Computed values

B3LYP-D4/C-PCM run on the third intermediate in the aqueous cleavage of the Si-O bond of Si(OSiH3)3-OH (a cluster model of SiO2) by HF with H3PO4, 3 further explicit waters, etchant at 1 mol/L, its parts already together, associative path; at this point: adduct finished: Si(central)–O(leaving) bond length = 1.993 angstrom, interatomic distance between Si and F in the new bond = 1.688 angstrom, angle subtended at the central atom by the added group and the leaving group = 177 °
rev-vdW-DF2//r2SCAN+rVV10 run on Cu2O(100) with 5.6×10¹⁴ cm⁻² bridging OH (copper native oxide model), reaction Ru(tmm)(CO)3 → Ru(tmm)(CO)2* + CO (Ru(tmm)(CO)3 = tricarbonyl(trimethylenemethane)ruthenium) at a full inhibitor layer of bis(dimethylamino)dimethylsilane (bound by SiMe2(NMe2)2 + H* → SiC4H12N* + C2H7N; 1.4 per nm²), less one molecule per cell,, supercell area of 1.43 nm² (remark: not checked against measurements) finished: energy change of reaction from isolated reactants to adsorbed products = 0.30 eV, ΔE_rxn (separated reactants → separated products) = 0.66 eV
ωB97M-V//ωB97X-D3(BJ) run on the gas-phase ion-pair formation e⁻ + ZrF3Cl → ZrF2Cl⁺ + F⁻ + e⁻ (remark: not checked against measurements) finished: thermodynamic threshold (T = 0 K) = 11.20 eV
DFT (r2SCAN) run on molybdenum silicide (MoSi2) (space group I4/mmm), interstitial tin (Sn_i) (remark: not checked against measurements; may not be converged with the cell's size; a lower, disordered structure isn't counted; it pushes an atom of Si off its site) finished: impurity formation energy of Sn with μ_Sn = E_bulk(Sn) = 7.44 eV